DFT results

Within DFT-r2SCAN, BaMn2P2 (space group I4/mmm) is found to have a largest principal effective mass of holes of 1.56 m0, a separation ΔE between the top valence band and the next lower band at the hole band edge of 0.22 eV, a smallest splitting between the lowest and next conduction bands near the conduction band minimum of 0.18 eV and a closest approach in energy of the top valence band to the next lower band around the VBM of 0.03 eV.